First-principles data

compound & space group & theory & d_max from As to its first coordination shell [Å] \\
\hline
rhodium monoarsenide & Pnma, #62 & r²SCAN & 2.629 \\